Formula, Space group, Method, Average DOS within approximately ±0.4 eV of the Fermi level [states/eV per atom]
orthorhombic HfRuNiZn, Pmmm, rMS-RPBEl, 0.252